First-principles data

Q: What does GGA-PBEsol give for ZrVF6 [I4/mmm]?
A: The max. atomic spin moment ms is 2.535 Bohr magnetons.

Task: estimate the GGA-PBEsol result for a neutral Ag-site vacancy (next to 10 Ag and 2 Cr) in CrAg8 [I4/mmm] (Cr-rich case, periodic cell with 27 atoms).
Answer: energy of formation 1.3 eV

Task: estimate the TASK result for SrAg2AlSe4 [I222].
Answer: mean density of states in a window of roughly ±0.4 eV centred on EF 0.258 states/eV per atom

Task: estimate the PET-OMAD-S (machine-learned potential) result for a neutral Sb-site vacancy in La4SbN2 [P2_1/m] (28-atom supercell, elemental reference states).
Answer: energy of formation 2.6 eV

Task: estimate the HSE06 result for LaCu2GaGe [P4/nmm].
Answer: calculated E_gap 0.0 eV

Q: What does MACE-MPA-0 (machine-learned potential) give for the Pt5Al(110) surface [P4/mmm] (9.8-Å-thick slab)?
A: The surface formation energy is 1.8 J m⁻².

Task: estimate the GGA-PBEsol result for the Ba2CrO3F(100) surface [P4/nmm] (7.9-Å-thick slab).
Answer: net spin moment 0.4 μ_B/atom

Task: estimate the r²SCAN result for Cl substituting for I (3-fold site) in Zr6CI12 [R-3] (1 in 24).
Answer: a 14.79 angstrom, c lattice constant 10.30 angstrom, average bond length at the dopant site (2 nearest neighbors) 2.574 angstrom and relative change in volume per atom -0.636 %

Task: estimate the r2SCAN+D3(BJ)-ATM result for a Ge-on-Si substitution (5-fold site) in SrCuSi3 [I4mm] (substitution level 1/27).
Answer: substitution energy 0.0 eV

Q: What does HSE06 give for the Ti2TaNi(110) surface [P4/mmm] (8.4-Å-thick slab)?
A: The work function is 4.3 eV.

Task: estimate the r2SCAN+rVV10 result for the CaZnPH(11-20) surface [P6_3mc] (7.9-Å-thick slab).
Answer: valence band maximum below the vacuum level 4.3 eV

Q: What does r²SCAN give for a neutral interstitial Xe atom in Sc3PtZn3Si2 [P31m] (27 atoms/cell)?
A: The mean density of states in a window of roughly ±0.4 eV centred on EF is 0.339 states/eV per atom.

Q: What does PET-OMat-S+D3(BJ) (machine-learned potential) give for the AuAlS2(11-20) surface [R-3m] (12.3-Å-thick slab)?
A: The surface formation energy is 0.8 J m⁻².

Task: estimate the r²SCAN result for TaRuAu [I4mm].
Answer: a 3.308 angstrom and c lattice constant 8.953 angstrom

Q: What does MACE-MPA-0 (machine-learned potential) give for Al3B2P5 [Imm2]?
A: The arithmetic mean of the Voigt and Reuss shear moduli is 44.78 GPa, the VRH Young's modulus is 115.2 GPa, the Poisson's ratio (Hill) is 0.287, the calculated Vickers hardness (empirical relation) is 6.761 GPa, the polycrystalline longitudinal elastic wave velocity vl is 7.687 km/s and the transverse acoustic velocity vT in polycrystalline form is 4.202 km/s.

Q: What does r2SCAN+rVV10 give for a sheet of MoTe2 [P63mc] (1 layer)?
A: The valence band maximum below the vacuum level is 5.1 eV.
Experimentally, MoTe2 (P63/mmc) has an ionisation energy of 4.9 eV ((0001) face, photoemission).

Task: estimate the r²SCAN result for the YPtAg(010) surface [Cmcm] (9.5-Å-thick slab).
Answer: mean density of states in a window of roughly ±0.2 eV centred on EF 0.431 states/eV per atom

Task: estimate the HSE06+D3(BJ) result for a Cd-on-As substitution (site 1 of 3) in ScAs3S6 [P2_1/m] (substitution level 1/12).
Answer: calculated largest eigenvalue gap in the neighborhood of the Fermi level 1.214 eV and calculated energy gap between occupied and unoccupied states 0.000 eV

Q: What does r²SCAN give for a neutral Mg-on-Cu antisite (6-fold site) in MgCu5 [F-43m] (48-atom cell, Cu-rich)?
A: The energy of formation is 0.4 eV.

Q: What does GGA-PBEsol give for a W-on-vanadium substitution in NbV2C [Cmcm] (substitution level 1/12)?
A: The mean density of states in a window of roughly ±0.4 eV centred on EF is 0.494 states/eV per atom.

Q: What does GGA-PBEsol give for the heazlewoodite-type Ni3Se2(10-10) surface (10.3-Å-thick slab)?
A: The work function is 4.9 eV.

Task: estimate the GGA-PBEsol result for the ordered Ga0.8Al0.2P0.8As0.2(100) surface [I-4m2] (5.8-Å-thick slab).
Answer: valence band maximum below the vacuum level 5.3 eV

Task: estimate the HSE06 result for Sb substituting for Bi in CaCuBi [P4/nmm] (1 in 8).
Answer: mean density of states in a window of roughly ±0.4 eV centred on EF 0.066 states/eV per atom

Q: What does HSE06 give for a neutral Sb-site vacancy (site 1 of 3) in Cu11Sb3 [Pm] (Cu-rich case, periodic cell with 28 atoms) (remark: doubtful: it includes the strain energy of another functional's geometry)?
A: The energy of formation is 1.3 eV.